Computed values

| Compound | Space group | System | Method | Result |
|---|---|---|---|---|
| Y4BiTe3 | #166 | - | r²SCAN+D4 | crystallographic density Dx 6.65 g/cm^3; energy relative to competing phases 24 meV/atom; total DOS at the Fermi energy 0.50 per eV per atom |
| Sr2ZnN2 | I4/mmm | - | r²SCAN with the gap of HSE06, with independent particles | largest principal refractive index at 1550 nm 2.76 |
| Li3LaBi2 | #164 | - | hybrid DFT (HSE06) | E_f -0.89 eV atom⁻¹ |
| Sc4GeTe3 | #65 | - | DFT (r2SCAN) | width of the photon-energy interval showing hyperbolic behaviour 0.00 eV; CIELAB chroma 6; CIELAB lightness 66; a* 3; b* 6; minimum ħω_p over polarizations 3.05 eV |
| Bi12RuO20 | #197 | - | DFT (r2SCAN) | magnetization M 0.00 μB/atom |
| Sm2CoMnO6 | P21/c | - | r²SCAN+U | rigidity modulus 81 GPa; modulus of elasticity in tension 212 GPa |
| Ho4PS3 | I4/mmm | - | DFT (r2SCAN) | crystallographic density Dx 7.80 g/cm^3; energy relative to competing phases -2 meV/atom; total DOS at the Fermi energy 0.35 per eV per atom |
| Mg7Tl2 | #162 | - | DFT (r2SCAN) | E_f 0.00 eV atom⁻¹ |
| Al2GeSe | #122 | - | r²SCAN+rVV10 | rigidity modulus 35 GPa; modulus of elasticity in tension 90 GPa |
| delafossite CuAlO2 | R-3m | temperature: 300, carriers: electrons, doping: 19 | DFT (r2SCAN) | calculated Eg of the input bands 2.21 eV |
| Li2CrO4 | Pmn21 | - | hybrid DFT (HSE06) | calculated minimum direct energy gap 4.52 eV |
| ordered MoSe0.5S1.5 | #156 | - | r²SCAN+rVV10 | largest eigenvalue of κ_lat (r2SCAN, phonon BTE, T = 300 K) 82.01 W m-1 K-1 |
| Gd3Pt | #62 | - | r²SCAN, with independent particles | film extinction coefficient at 193 nm 1.54; 193 nm refractive index (RI) of the film 1.27; film thickness required to reach an optical density of 3 at 193 nm 72 nm |
| Sr3MgIn | Cmcm | - | r²SCAN+rVV10 | mean imaginary relative permittivity ε″ due to interband transitions in the 800–2500 nm range 35.0; mean absorption cross section per unit volume of a small sphere in water at wavelengths from 700 to 1350 nm 6.8 μm² per μm³; mean absorption cross section per unit volume of a small sphere in water at wavelengths from 400 to 700 nm 37.0 μm² per μm³ |
| MnO(SeO4) | #15 | - | DFT (r2SCAN) | crystallographic density Dx 4.24 g/cm^3; energy relative to competing phases 123 meV/atom; atomization energy per atom 3.93 eV atom⁻¹ |
| Na2HgS2 | #61 | - | r²SCAN+rVV10 | compression modulus 25 GPa |
| MgTc | #129 | - | r²SCAN+rVV10 | V/N 16.6 A^3/atom |
| ScZnIn | P-62m | - | DFT (r2SCAN) | crystallographic density Dx 6.33 g/cm^3; energy relative to competing phases 70 meV/atom; total DOS at the Fermi energy 0.70 per eV per atom |
| CsBSe3 | #14 | - | DD-RSH-CAM with spin-orbit coupling | calculated energy band gap 3.43 eV |
| Ag2In2Te3S | C2 | temperature: 300 | DFT (PBEsol) | maximum directional κ_lat at room temperature from the phonon BTE with PBEsol force constants 1.61 W m-1 K-1; orientation-averaged κph at room temperature with all elements monoisotopic, from PBEsol Boltzmann transport 1.50 W m-1 K-1; four-phonon scattering fraction for heat-carrying phonons at room temperature (BTE, PBEsol) 25.1 %; phonon mean free path at 50% cumulative lattice thermal conductivity at room temperature (BTE, PBEsol) 80.2 nm; lattice thermal conductivity along the a axis at room temperature from the Boltzmann transport equation with the PBEsol functional 1.60 W m-1 K-1; PBEsol phonon thermal conductivity in the b direction at room temperature from Boltzmann transport theory 1.57 W m-1 K-1 |
| Mo2MnB2 | #127 | - | phonons alone in PBEsol, with the spins held in order, at 300 K | mean free path of conduction electrons at room temperature limited by lattice vibrations alone 5.4 nm; resistivity due to electron-phonon scattering at room temperature 38.89 μΩ·cm |
| η-AuSn4 | Ccce | - | Eliashberg theory (on r²SCAN's linear response, with PBEsol's spin-orbit correction) | clean-limit coherence length (r2SCAN, with any SOC correction) 194 nm; λ⟨ω²⟩ (r2SCAN, with any SOC correction) 66 meV²; logarithmic average phonon frequency ω_log in r2SCAN, including any spin-orbit correction 7.1 meV |
| NiIrP | Pnma | - | DFT (r2SCAN) | calculated energy band gap 0.00 eV |
| kappa-phase Zr9Mo4Co | - | - | DFT (r2SCAN) | crystallographic density Dx 7.46 g/cm^3; energy relative to competing phases 6 meV/atom; atomization energy per atom 5.70 eV atom⁻¹; total DOS at the Fermi energy 0.91 per eV per atom |